Calculated properties

Formula & Space group & experimental value & Theory & Result \\
\hline
Mg23OsMo8O48 & R3 & - & DFT-HSE06 & volumetric mass density 4.54 g/cm³ \\
WTeSe & P63mc & - & r2SCAN+rVV10 & volumetric mass density 9.40 g/cm³; cohesion energy 4.85 eV atom⁻¹ \\
Mo$_{2}$TaC$_{3}$ & P6$_{3}$/mmc, hexagonal & - & DFT-PBEsol & volumetric mass density 10.78 g/cm³; decomposition energy (negative if stable) 126 meV/atom; total density of states (TDOS) at E$_{F}$ 0.26 per eV per atom \\
Ni4BeHg2Zn2 & I4/mmm & - & DFT-r2SCAN & volumetric mass density 10.98 g/cm³; decomposition energy (negative if stable) 130 meV/atom; cohesion energy 2.99 eV atom⁻¹; total density of states (TDOS) at E$_{F}$ 0.48 per eV per atom \\
BiOSe & I4/mmm, tetragonal & - & r2SCAN+D4 & volumetric mass density 8.24 g/cm³; decomposition energy (negative if stable) 42 meV/atom \\
cupric metaphosphate & C2/c, monoclinic & - & r2SCAN+U+rVV10 & volumetric mass density 3.72 g/cm³; decomposition energy (negative if stable) 7 meV/atom \\
Zn$_{4}$Sb$_{2}$O$_{9}$ & P$\bar{3}$c1, trigonal & - & DFT-r2SCAN & volumetric mass density 6.56 g/cm³; decomposition energy (negative if stable) 44 meV/atom; cohesion energy 4.02 eV atom⁻¹ \\
NaSr15Ir8Ta8O48 & I-4 & - & DFT-r2SCAN & volumetric mass density 8.41 g/cm³; decomposition energy (negative if stable) 13 meV/atom; cohesion energy 6.20 eV atom⁻¹; total density of states (TDOS) at E$_{F}$ 0.24 per eV per atom \\
Sn$_{15}$MoGe$_{8}$Si$_{7}$As & P1, triclinic & - & DFT-r2SCAN & volumetric mass density 5.08 g/cm³; decomposition energy (negative if stable) 224 meV/atom; cohesion energy 3.61 eV atom⁻¹ \\
Ti2BC & Cmcm & - & DFT-r2SCAN & volumetric mass density 4.68 g/cm³; decomposition energy (negative if stable) 34 meV/atom; cohesion energy 6.74 eV atom⁻¹; total density of states (TDOS) at E$_{F}$ 0.36 per eV per atom \\
Hf$_{2}$KS$_{4}$ & Pnma, orthorhombic & - & DFT-r2SCAN & volumetric mass density 5.75 g/cm³; decomposition energy (negative if stable) 70 meV/atom; cohesion energy 5.39 eV atom⁻¹; total density of states (TDOS) at E$_{F}$ 0.44 per eV per atom \\
InSnS2Cl & Pnma & - & r2SCAN+rVV10 & volumetric mass density 4.57 g/cm³; cohesion energy 3.55 eV atom⁻¹ \\
CuNa$_{2}$Rb$_{3}$Sb$_{2}$ & R$\bar{3}$m, rhombohedral & - & r2SCAN+rVV10 & volumetric mass density 3.90 g/cm³; decomposition energy (negative if stable) 16 meV/atom; cohesion energy 2.28 eV atom⁻¹ \\
Ga$_{2}$Be$_{11}$Pd$_{13}$ & P4/mmm, tetragonal & - & DFT-r2SCAN & volumetric mass density 8.90 g/cm³; decomposition energy (negative if stable) 22 meV/atom; cohesion energy 4.44 eV atom⁻¹; total density of states (TDOS) at E$_{F}$ 0.40 per eV per atom \\
NaNbN2 & P3121 & - & DFT-r2SCAN & volumetric mass density 3.81 g/cm³; cohesion energy 5.18 eV atom⁻¹ \\
ordered CdSe$_{0.25}$S$_{0.75}$ & R$\bar{3}$m, rhombohedral & - & DFT-r2SCAN & volumetric mass density 6.20 g/cm³; decomposition energy (negative if stable) 92 meV/atom; cohesion energy 2.66 eV atom⁻¹ \\
antiferroelectric potassium cyanide & - & KCN (Fm-3m): density = 1.56 g/cm³ (given as specific gravity) & DFT-r2SCAN & volumetric mass density 1.60 g/cm³; decomposition energy (negative if stable) 121 meV/atom; cohesion energy 4.79 eV atom⁻¹ \\
AlNiCo$_{3}$Si$_{3}$ & Pm, monoclinic & - & DFT-r2SCAN & volumetric mass density 6.12 g/cm³; decomposition energy (negative if stable) 151 meV/atom; cohesion energy 4.93 eV atom⁻¹; total density of states (TDOS) at E$_{F}$ 0.20 per eV per atom \\
Th$_{2}$Zn$_{6}$Lu$_{2}$O$_{6}$S$_{7}$ & Amm2, orthorhombic & - & DFT-r2SCAN & volumetric mass density 6.18 g/cm³; decomposition energy (negative if stable) 49 meV/atom; cohesion energy 5.20 eV atom⁻¹ \\
CuRb$_{2}$P & Cmcm, orthorhombic & - & r2SCAN+rVV10 & volumetric mass density 3.88 g/cm³; decomposition energy (negative if stable) -29 meV/atom; cohesion energy 2.73 eV atom⁻¹ \\
MgLa$_{2}$Ca$_{2}$C$_{9}$ & Pn$\bar{3}$m, cubic & - & DFT-r2SCAN & volumetric mass density 4.00 g/cm³; decomposition energy (negative if stable) 39 meV/atom; cohesion energy 6.09 eV atom⁻¹ \\
NiAl3 & Pnma & density = 3.95 g/cm³ (ε) & DFT-r2SCAN & volumetric mass density 4.05 g/cm³; decomposition energy (negative if stable) -12 meV/atom; cohesion energy 4.27 eV atom⁻¹; total density of states (TDOS) at E$_{F}$ 0.26 per eV per atom \\
Zn$_{2}$Ge$_{3}$Ta$_{2}$O$_{13}$ & P$\bar{1}$, triclinic & - & DFT-r2SCAN & volumetric mass density 7.30 g/cm³; decomposition energy (negative if stable) 67 meV/atom; cohesion energy 5.55 eV atom⁻¹ \\
Al2BiSb & R3m & - & r2SCAN+rVV10 & volumetric mass density 5.24 g/cm³; decomposition energy (negative if stable) 17 meV/atom; cohesion energy 3.31 eV atom⁻¹ \\